NbMoS$_{3}$Se, atomically thin sheet, +0.75% uniaxial strain along a shortest lattice vector; PBEsol; density of states within about 0.2 eV of the Fermi level: 0.461 states/eV per atom
Pt$_{2}$Cu$_{3}$Al$_{5}$ in P4/mmm, +0.75% biaxial strain in the (001) plane; revPBE (remark: doubtful); density of states within about 0.2 eV of the Fermi level: 0.316 states/eV per atom
NbWS3Se in P3m1, +2.4% biaxial strain in the (0001) plane; PBE+D3(BJ) (remark: doubtful: the average over energy may be far from the value at the Fermi level itself, and can even change the other way); density of states within about 0.2 eV of the Fermi level: 0.470 states/eV per atom
hexagonal close-packed titanium; WC; density of states within about 0.2 eV of the Fermi level: 1.059 states/eV per atom
delta-tungsten mononitride in P-6m2, +3% biaxial strain in the (0001) plane; LDA (remark: doubtful: the k-mesh, or the interpolation on it, may be too coarse); density of states within about 0.2 eV of the Fermi level: 0.504 states/eV per atom
platinum; r2SCAN; density of states within about 0.2 eV of the Fermi level: 1.696 states/eV per atom; mean Fermi velocity: 4.468 10⁵ m/s
SnSi$_{2}$ in Imma; PBE; density of states within about 0.2 eV of the Fermi level: 0.127 states/eV per atom
LaTi$_{2}$BiO$_{6}$ in R32, +1.6% biaxial strain in the (0001) plane; PBEsol; density of states within about 0.2 eV of the Fermi level: 0.352 states/eV per atom; energy relative to the unstrained cell: 4.605 meV/atom; mean in-plane stress, positive in tension: 4.301 GPa
Nb$_{2}$CN in P4/mmm; WC; density of states within about 0.2 eV of the Fermi level: 0.430 states/eV per atom; mean Fermi velocity: 7.962 10⁵ m/s
B2 NiAl in Pm-3m, +3.6% uniaxial strain along [001], other dimensions held; PBEsol; density of states within about 0.2 eV of the Fermi level: 0.424 states/eV per atom; mean Fermi velocity: 6.908 10⁵ m/s; energy relative to the unstrained cell: 10.35 meV/atom; uniaxial stress, positive in tension: 7.393 GPa
In$_{2}$TeP in Imma, at 6 GPa; PBE+D3(BJ); density of states within about 0.2 eV of the Fermi level: 0.184 states/eV per atom
AgAuB2C2 in P-3m1, -1% biaxial strain in the (0001) plane; vdW-DF-cx; density of states within about 0.2 eV of the Fermi level: 0.244 states/eV per atom
TaSbS$_{5}$ in I4mm; r2SCAN; density of states within about 0.2 eV of the Fermi level: 0.443 states/eV per atom
ZrMoN$_{2}$ in P-6m2; PBEsol; density of states within about 0.2 eV of the Fermi level: 0.534 states/eV per atom; mean Fermi velocity: 2.590 10⁵ m/s
HfTi$_{2}$Nb$_{2}$N$_{5}$ in R3m, -2% uniaxial strain along [11-20]; r2SCAN; density of states within about 0.2 eV of the Fermi level: 0.365 states/eV per atom; energy relative to the unstrained cell: 5.547 meV/atom; uniaxial stress, positive in tension: -8.171 GPa
Ti4AlC2Bi in P-6m2, on the lattice of Ti4AlC2Sb; r2SCAN; density of states within about 0.2 eV of the Fermi level: 0.394 states/eV per atom